tetragonal Al3Ge3Ni4Pt2 in I4/mmm, no. 139 was studied in SevenNet-l3i5 (machine-learned potential) (remark: doubtful: it relaxed to a cell whose proportions differ from the given one's by over 8%; without LO-TO splitting), where its highest Γ-point phonon frequency equals 321 cm^-1.